Simulation summary

RPBE on r²SCAN+rVV10 geometries gives a ferroelectric Pca2_1 ZrO2(001) film sandwiched between Mo(110) electrodes under short-circuit conditions (8 cation planes thick, bcc Mo strained to fit the film, abrupt single-domain model, polarization counted from cubic fluorite, with 1/2 F added for each outermost cation at its top interface, polarized toward the top interface) (remark: not checked against measurements; includes any change in the interface's reconstruction) an energy change from the stoichiometric interface (relative to F2 at 0 K, uncorrected) of -3.68 eV per F added.

RPBE on r²SCAN+rVV10 geometries predicts that a ferroelectric Pca2_1 HfO2(111) film sandwiched between Ru(0001) electrodes under short-circuit conditions (6 cation planes thick, hcp Ru strained to fit the film, abrupt single-domain model, polarization counted from cubic fluorite, with 1/2 F added for each outermost cation at its top interface, polarized away from the top interface) (remark: not checked against measurements; includes any change in the interface's reconstruction) has an energy change from the stoichiometric interface (relative to F2 at 0 K, uncorrected) of -2.89 eV per F added.

PBEsol with a finer k-mesh on r²SCAN+rVV10 geometries gives a ferroelectric Pca2_1 ZrO2(001) film sandwiched between W(110) electrodes under short-circuit conditions (8 cation planes thick, bcc W strained to fit the film, abrupt single-domain model, polarization counted from cubic fluorite, with 1/2 F added for each outermost cation at its top interface, polarized toward the top interface) (remark: not checked against measurements; includes any change in the interface's reconstruction) an energy change from the stoichiometric interface (relative to F2 at 0 K, uncorrected) of -3.77 eV per F added.